Simulation summary

Calculations on Y4GaSb (R-3m) with optB88-vdW (remark: doubtful: it includes the strain energy of another functional's geometry) yield an enthalpy of formation of -0.5 eV/atom.